How well do first-principles methods describe PuGa3 (R-3m)?

Lattice constant c: calculated: PBEsol 28.2 Å | experiment: 28.031 Å (β)
Lattice constant a: calculated: PBEsol 6.007 Å | experiment: 6.178 Å (β)
Band gap: calculated: r2SCAN 0.00 eV | experiment: 0 eV (rhombohedral, a metal, no gap)